Computed values

| compound | space group | case | functional | remark | substitution energy [eV] |
|---|---|---|---|---|---|
| chalcopyrite zinc silicon arsenide | I-42d, tetragonal | In_Zn center, 1 in every 8 substituted | SCAN | doubtful: it includes the strain energy of another functional's geometry | 1.34 |
| orthorhombic tungsten diphosphide | - | Cu_W center, 1 in every 12 substituted | HSE06 | - | 2.82 |
| La3TiBi5 | P63/mcm, hexagonal | Ca_La center, 1 in every 12 substituted | r2SCAN | - | 0.76 |
| akimotoite (magnesium metasilicate) | R-3, rhombohedral | Cu_Si center, 1 in every 8 substituted | HSE06 | doubtful: it includes the strain energy of another functional's geometry | 9.47 |
| In6GaPAs6 | Cm, monoclinic | S_As center (site 2 of 6), 1 in every 18 substituted | LDA | doubtful: it includes the strain energy of another functional's geometry | -0.43 |
| Sc5Si3 | P63/mcm, hexagonal | Ge_Sc center (8-fold site), 1 in every 20 substituted | PET-OMAD-S (machine-learned potential) | - | 1.40 |
| Ga7Te10 | R32 | Ni substituting for Ga (site 1 of 3), 1 in 14 | r2SCAN | - | 1.97 |
| In4Ga3AlSb8 | Cm, monoclinic | Sn_Ga center (site 2 of 3), 1 in every 6 substituted | BEEF-vdW | doubtful | 0.45 |
| BeCdZn2S4 | R3m | N substituting for S (next to 1 Be and 3 Zn), 1 in 16 | r2SCAN | - | 2.87 |
| orthorhombic perovskite barium titanate | - | As_Ti center, 1 in every 6 substituted | HSE06 | doubtful: it includes the strain energy of another functional's geometry | 7.59 |
| Hg2As3Br | C2/c, monoclinic | Zn_Hg center, 1 in every 12 substituted | PET-OMat-S (machine-learned potential) | - | -0.44 |
| MoNiAl10 | R-3, rhombohedral | Co_Ni center, 1 in every 4 substituted | PBEsol | - | -0.17 |
| CaZr2TeO8 | Cmmm, orthorhombic | Ba_Ca center, 1 in every 4 substituted | optB88-vdW | doubtful: it includes the strain energy of another functional's geometry | 2.39 |
| Co2HfSi2 | I4/mmm, tetragonal | Ti_Hf center, 1 in every 5 substituted | r2SCAN+rVV10+SOC | doubtful: it includes the strain energy of another functional's geometry | 0.75 |
| selenium dioxide (SeO2) | Pmc21, orthorhombic | Al_Se center (site 2 of 2), 1 in every 8 substituted | MS0 | doubtful: it includes the strain energy of another functional's geometry | -4.17 |
| CdHgZnS3 | P21 | Ag substituting for Hg, 1 in 6 | r2SCAN+SOC | doubtful: it includes the strain energy of another functional's geometry | 1.05 |
| Y4N3 | Pm-3m, cubic | O_N center, 1 in every 24 substituted | MACE-MPA-0 (machine-learned potential) | - | -3.00 |
| KSrNb2O6 | Cmmm, orthorhombic | B_O center (site 2 of 2), 1 in every 18 substituted | SevenNet-0 (machine-learned potential) | - | 6.55 |
| platinum(II) sulfide (PtS) | P42/m, tetragonal | Ge_S center, 1 in every 16 substituted | r2SCAN+rVV10+SOC | - | 1.93 |
| Mg3CdZn2S6 | R3m, rhombohedral | P_S center (site 5 of 6), 1 in every 18 substituted | r2SCAN+D3(BJ) | doubtful: it includes the strain energy of another functional's geometry | 2.74 |
| Hf3Ta2Ga3 | P63/mcm | Si substituting for Ga, 1 in 12 | HSE06 | - | -1.03 |
| Ti2MoC3 | Pnma | Sc substituting for Ti (site 1 of 2), 1 in 16 | r2SCAN | - | 0.47 |
| A15 Mo3Ge | - | Zn_Ge center, 1 in every 8 substituted | HSE06 | - | 0.58 |
| LaY2Pd9 | P4/mmm, tetragonal | Ni_Pd center (site 2 of 4), 1 in every 18 substituted | PBEsol | - | 1.02 |